{"compound": "bare, unpassivated (001) surface of the C54 polymorph of TiSi₂", "system": "intact adsorbed SiH3(NiPr2), at a coverage of 0.64/nm²", "method": "r²SCAN on r²SCAN+rVV10 geometries", "remark": "the thin slab distorts; the surface is metastable, as it has a lower form; a bond of the surface opens", "post-adsorption work function φ [eV]": 3.71}
{"compound": "wurtzite AlN", "space_group": "P63mc", "system": "Sc on Al's site next to a vacancy of Al, net spin 1 μB at charge -2 and 0 μB at charge -3, in a metastable form at charge -2", "method": "HISS", "remark": "from an extrapolated curve; such barriers missed their lab check, and real ones can be far lower", "classical h⁺ capture barrier (CCD curve crossing, q_initial = -3) [eV]": 1.88}